Computed values

compound & symmetry & system & experimental value & method & remark & result \\
\hline
cubic AlN & F-43m & biaxially strained by -1% in the (111) plane & - & r²SCAN & - & strain energy 3.487 meV/atom; avg. in-plane stress (+ = tension) -5.459 GPa \\
WMoO6 & P4/nmm & - & - & GGA-PBE & - & min. optical phonon freq. at Γ (imag. as negative) -395.6 cm^-1 \\
Mg2GeO4 & Fd-3m & - & a = 8.255 Å (spinel), density 4.389 g/cm³ (spinel, single crystal, 298 K) & GGA-PBEsol & - & lattice parameter along the a axis 8.260 Å; density 4.366 g/cc; average nearest-neighbor distance ⟨d_NN⟩ 1.868 Å; minimum first-shell coordination distance d_min of O 1.790 Å; maximum distance from O to its first-shell neighbors 1.790 Å \\
MnZrO3 & R3c & - & - & SevenNet-0 (machine-learned potential) & - & min. optical phonon freq. at Γ (imag. as negative) 116.0 cm^-1 \\
tetragonal KCrF3 & - & - & - & PBEsol+U & - & calculated E_g 0.00 eV \\
InGaAs2 & P3m1 & -1.5% biaxial strain in the (11-20) plane & - & GFN1-xTB (tight binding) & - & volume 24.7 Å³/atom \\
TaMo3Se8 & Imm2 & -0.5% biaxial strain in the (010) plane & - & PBE+D3(BJ) & - & maximum distance from Ta to its first-shell neighbors 2.563 Å; lattice strain perpendicular to the (010) planes 0.209 % \\
Ge2Ga2Se5 & P-3m1 & - & - & r²SCAN+rVV10 & - & D(E) averaged from about 0.2 eV below to about 0.2 eV above E_F 0.150 states/eV per atom \\
W3MoS3Se5 & P3m1 & biaxially strained by -2.4% in the (0001) plane & - & PBE+D3(BJ) & - & lattice parameter along the a axis 3.152 Å; length of lattice vector c 25.30 Å; density 8.684 g/cc; average nearest-neighbor distance ⟨d_NN⟩ 2.457 Å; minimum first-shell coordination distance d_min of S 2.400 Å; maximum distance from S to its first-shell neighbors 2.401 Å \\
MoWTe4 & - & atomically thin sheet & - & DFT-LDA & - & VBM depth below vacuum 5.06 eV \\
1T-SnSSe & - & biaxially strained by -1.2% in the (0001) plane & - & PBEsol+D3(BJ) & - & strain energy 2.890 meV/atom; avg. in-plane stress (+ = tension) -1.676 GPa \\
wurtzite ZnSe & P63mc & - & - & r²SCAN+rVV10 & - & relative energy vs. the sphalerite-type polymorph 4.39 meV/atom \\
Ge15Si & Pm & 1 GPa & - & PET-MAD-S 1.6 (machine-learned potential) & - & volume 22.4 Å³/atom \\
ilmenite-type ZnSiO3 & R-3 & +0.75% uniaxial strain along [1-100] & - & MACE-MPA-0 (machine-learned potential) & - & strain energy 0.434 meV/atom; uniaxial normal stress (compression negative) 1.971 GPa \\
HfWN2 & P-6m2 & - & - & PET-MAD-S 1.6 (machine-learned potential) & - & volume 10.6 Å³/atom \\
Mn3Co6Ga2Ge & P-3m1 & - & - & DFT-LDA & - & D(E) averaged from about 0.4 eV below to about 0.4 eV above E_F 0.580 states/eV per atom; max. atomic spin moment m_s 2.619 μ_B \\
HfSSe & P3m1 & uniaxial strain ε = +0.75% along [1-100] & - & rev-vdW-DF2 & - & calculated E_g^dir 1.545 eV \\
ZnSnO2 & P4mm & - & - & rev-vdW-DF2 & - & volume 17.3 Å³/atom \\
Ni3Sn2Bi2 & C2/m & biaxially strained by -2% in the (010) plane & - & DFT-LDA & doubtful: the k-mesh, or the interpolation on it, may be too coarse & D(E) averaged from about 0.2 eV below to about 0.2 eV above E_F 0.429 states/eV per atom \\
SnGe & P63/mmc & - & - & GGA-PBE & doubtful & D(E) averaged from about 0.2 eV below to about 0.2 eV above E_F 0.492 states/eV per atom \\
Li6CS & P-6m2 & biaxially strained by -1.5% in the (0001) plane & - & GGA-PBEsol & - & density 1.495 g/cc; lattice strain perpendicular to the (0001) planes 0.190 % \\
SnSi6C7 & I-4m2 & +2% biaxial (001) strain at constant perpendicular cell length & - & GGA-PBE & - & hole conductivity effective mass (directional harmonic mean) 0.616 mₑ; strain energy 12.56 meV/atom; avg. in-plane stress (+ = tension) 8.694 GPa \\
NiAu & P4/mmm & AFM, alternating (100) planes & - & GGA-PBE & - & magnetization M 0.00 μ_B/atom \\
YPtBi & F-43m & +2% uniaxial strain along [111], other dimensions held & - & GGA-PBE & - & min. optical phonon freq. at Γ (imag. as negative) 98.82 cm^-1 \\
ZrScInC & P-6m2 & biaxially strained by -3% in the (10-10) plane & - & r²SCAN & - & length of lattice vector c 14.65 Å; density 6.181 g/cc; average nearest-neighbor distance ⟨d_NN⟩ 2.470 Å; minimum first-shell coordination distance d_min of Sc 2.295 Å; maximum distance from Sc to its first-shell neighbors 2.361 Å; lattice strain perpendicular to the (10-10) planes 1.604 % \\
Co2AgCu3 & Pm & - & - & r²SCAN & - & magnetization M 0.60 μ_B/atom \\
PbGe7 & P3m1 & uniaxial strain ε = -2% along [0001] & - & GGA-PBE & - & volume 25.8 Å³/atom \\
TiSn2SSe5 & P3m1 & uniaxial [11-20] strain of +3%, laterally clamped & - & r²SCAN+D3(BJ) & - & maximum distance from Se to its first-shell neighbors 2.710 Å \\
Ni2AgSn & Fm-3m & - & - & GGA-PBEsol & - & density 10.14 g/cc; average nearest-neighbor distance ⟨d_NN⟩ 2.635 Å; lattice parameter along the a axis 6.086 Å; average of the 8 shortest interatomic distances from the Ag site 2.635 Å \\
W2Pt & Fm-3m & on the lattice of W2Ni & - & r²SCAN & - & average nearest-neighbor distance ⟨d_NN⟩ 2.486 Å; average of the 8 shortest interatomic distances from the Pt site 2.486 Å \\
Al3GaSb2As2 & Cmm2 & biaxially strained by +3.6% in the (001) plane & - & DFT-LDA & - & strain energy 19.11 meV/atom; avg. in-plane stress (+ = tension) 3.238 GPa \\
Cu3In & P-3m1 & - & - & DFT-LDA & - & volume 13.8 Å³/atom \\